## Y4Hf3 (I4/mmm)
HSEsol results
remark: doubtful: it relaxed to a cell whose proportions differ from the given one's by over 8%
density of states N(E) averaged over approximately E$_F$ ± 0.2 eV: 0.993 states/eV per atom

## tetragonal BiNiNO (P4/nmm, #129), at 6 GPa
DFT-HSE06 results
density of states N(E) averaged over approximately E$_F$ ± 0.2 eV: 0.113 states/eV per atom

## TaP (Fm-3m)
HISS results
density of states N(E) averaged over approximately E$_F$ ± 0.2 eV: 0.573 states/eV per atom
mean magnitude of the group velocity on the Fermi surface: 8.194 10⁵ m/s

## monoclinic V$_3$CoP$_4$ (Pm, #6)
DFT-PBEsol results
density of states N(E) averaged over approximately E$_F$ ± 0.2 eV: 0.701 states/eV per atom

## HfGeW2Si2 (Amm2, #38)
optB88-vdW results
density of states N(E) averaged over approximately E$_F$ ± 0.2 eV: 0.461 states/eV per atom

## orthorhombic Ga$_2$Nb$_5$TiC$_2$ (Amm2, #38), cell parameters taken from Zr$_5$TiGa$_2$C$_2$
AM05 results
density of states N(E) averaged over approximately E$_F$ ± 0.2 eV: 0.544 states/eV per atom

## orthorhombic Ag$_3$AuSr$_4$ (Pmm2, #25)
r2SCAN+rVV10 results
density of states N(E) averaged over approximately E$_F$ ± 0.2 eV: 0.597 states/eV per atom

## LuPd2Sb (Fm-3m, #225)
DFT-r2SCAN results
density of states N(E) averaged over approximately E$_F$ ± 0.2 eV: 0.240 states/eV per atom
mean magnitude of the group velocity on the Fermi surface: 6.025 10⁵ m/s

## Mn3Au5 (P4/mmm)
DFT-PBEsol results
density of states N(E) averaged over approximately E$_F$ ± 0.2 eV: 0.391 states/eV per atom
spin polarization ratio near the Fermi energy: -19.86 %
highest spin magnetic moment among all atomic sites: 3.809 μB

## Sc2SiO (R-3m)
DFT-PBEsol results
density of states N(E) averaged over approximately E$_F$ ± 0.2 eV: 0.455 states/eV per atom
mean magnitude of the group velocity on the Fermi surface: 4.500 10⁵ m/s

## orthorhombic Os$_3$Mo (Pmmn, #59), under biaxial strain of +1.5% in the (100) plane
OFR2 results
density of states N(E) averaged over approximately E$_F$ ± 0.2 eV: 0.777 states/eV per atom

## rutile vanadium(IV) oxide (P4$_2$/mnm, #136), +3.38% shear, axes [110] and [001]
MS-B86bl results
density of states N(E) averaged over approximately E$_F$ ± 0.2 eV: 0.437 states/eV per atom
spin polarization ratio near the Fermi energy: 100 %
highest spin magnetic moment among all atomic sites: 1.125 μB

## tetragonal Cd$_4$Sb$_2$S (I4/mmm, #139), cell parameters taken from Ca$_4$Sb$_2$S
DFT-r2SCAN results
density of states N(E) averaged over approximately E$_F$ ± 0.2 eV: 0.474 states/eV per atom

## MnPd4Cu3Ni (Fmm2), at 2 GPa
DFT-HSE06 results
density of states N(E) averaged over approximately E$_F$ ± 0.2 eV: 0.241 states/eV per atom
spin polarization ratio near the Fermi energy: -11.58 %
highest spin magnetic moment among all atomic sites: 4.211 μB

## tetragonal Al$_2$CaSb (P4/mmm, #123)
DFT-HSE06 results
density of states N(E) averaged over approximately E$_F$ ± 0.2 eV: 0.442 states/eV per atom

## tetragonal Au$_5$AgP (P4/mmm, #123)
DFT-PBEsol results
density of states N(E) averaged over approximately E$_F$ ± 0.2 eV: 0.327 states/eV per atom